DFT results

Calculations on Sn4SSeTe2 [Pm] (+1.6% biaxial strain in the (001) plane) with hybrid DFT (HSE06) yield a calculated minimum direct band gap of 1.268 eV.
Calculations on Sn3PbO8 [Cmmm] with r²SCAN+rVV10 yield a calculated minimum direct band gap of 0.921 eV.